Calculated properties

| Formula | Symmetry | Method | Remark | Calculated electronic band gap [eV] | observed |
|---|---|---|---|---|---|
| Ag2ZnSi4H3I3 | P-1, no. 2 | HSE06 | - | 1.8 | - |
| calcium chromium oxide (CaCr2O4) | Cmcm, no. 63 | HSE06 | - | 3.9 | - |
| lead tin oxide (PbSnO4) | Pbcn, no. 60 | HSE06 | - | 0.9 | - |
| intermetallic BaLa11 | P-3m1, no. 164 | r2SCAN+rVV10 | - | 0.0 | - |
| Ruddlesden-Popper Ba2SnO4 | I4/mmm, no. 139 | HSE06 | - | 4.4 | - |
| intermetallic W3MnIr4 | P2/m, no. 10 | r2SCAN | - | 0.0 | - |
| GeSi3C4 | P-43m, no. 215 | HSE06 | - | 2.4 | - |
| PF5 | P6_3/mmc, no. 194 | DD-r2SCANH | - | 15.1 | - |
| Ga2Al4CrV4SiO24 | P1 | HSE06 | - | 2.8 | - |
| Ni3Pt8Cu | C2/m | r2SCAN | - | 0.0 | - |
| nickel phosphide (NiP2) | Pnnm, no. 58 | r2SCAN | - | 0.0 | NiP2 (monoclinic, C2/c): band gap 0.5 eV (polycrystal, thermal gap, extrapolated to 0 K, resistivity versus temperature) |
| LiSc2Zr3Pt4AuPb2Sn3 | I-4m2 | r2SCAN+rVV10 | - | 0.8 | - |
| LiCd2InS4 | C2/m | HSE06+D3 | - | 2.3 | - |
| Rb3Nd3SeS5 | P6_3, no. 173 | DD-r2SCANH | 4f levels left out | 3.9 | - |
| barium magnesium beryllium telluride (BaMgBeTe3) | Cmcm, no. 63 | r2SCAN | - | 1.8 | - |
| gallium aluminum oxide (Ga5AlO9) | P-3, no. 147 | r2SCAN+rVV10 | - | 4.0 | - |
| rubidium potassium barium oxide (RbKBa4O5) | P2/m, no. 10 | HSE06 | - | 2.6 | - |
| Zn2(NH2)F3 | P21/m | QSGW | - | 8.1 | - |
| lithium chromium nitride (LiCr2N3) | P-3m1, no. 164 | HSE06 | - | 0.0 | - |
| titanium niobium tungsten oxide (TiNb2WO10) | P2_1/m, no. 11 | HSE06 | - | 3.5 | - |
| zinc beryllium selenide (ZnBe2Se3) | Imm2, no. 44 | r2SCAN+rVV10 | - | 2.9 | - |
| Fe2W2MoO12 | Pbcn | r2SCAN+U | - | 3.0 | - |
| MgAl2Si10O24 | P1 | HSE06 | - | 6.2 | - |
| zinc iron tantalum nitride (Zn3FeTa2N6) | P2_1, no. 4 | HSE06 | - | 2.2 | - |